First-principles data

When atomic N adsorbed on Rh(111) precovered with 1.9 acac per nm² (1.57 nm² cell, acac: acetylacetonate) is calculated with optB88-vdW//rev-vdW-DF2 (remark: the same calculation in rev-vdW-DF2 missed its lab check on clean surfaces; the clean surface's cell may differ in width), the ΔE_ads relative to the clean surface (positive = weaker adsorption) is -0.02 eV.
When N₂H₄ on the (0001) surface of ruthenium precovered with 5.9 oxygen atoms per nm² (1.02 nm² cell) is calculated with rev-vdW-DF2 (remark: this method missed its lab check on clean surfaces), the ΔE_ads relative to the clean surface (positive = weaker adsorption) is -0.12 eV.